DFT results

NaBiSe$_{2}$ (space group R$\bar{3}$m) / r²SCAN+rVV10 with the gap of HSE06, with independent particles / film k at 193 nm 1.62 / real part of the film's complex refractive index at 193 nm 0.81